First-principles data

1. oxygen-deficient ZrO₂ in the antipolar Pbca phase, with 6.25% of oxygen sites empty and no charge compensation, relaxed lattice, Zr₃₂O₆₀ simulation cell: r2SCAN+rVV10 mean atomic charge of Zr from Bader analysis 2.53 e, mean atomic charge of O from Bader analysis -1.35 e